Simulation summary

| Compound | Symmetry | Theory | Result | experiment |
|---|---|---|---|---|
| Sr2MoOS3 | Pc | r2SCAN | volume per atom 21 Å3/atom | - |
| Ru2B3 | P63/mmc | r2SCAN | density 8.33 g cm⁻³; ΔE vs. competing phases -28 meV atom⁻¹; cohesive energy 6.59 eV atom⁻¹; total DOS at the Fermi energy 0.19 per eV per atom | density 8.32 g/cm³ (hexagonal, theoretical density from lattice) |
| Be13C5N2 | R3m | r2SCAN | ΔH_f -0.5 eV atom⁻¹ | - |
| YW4B | C2/m | r2SCAN | volume per atom 16 Å3/atom | - |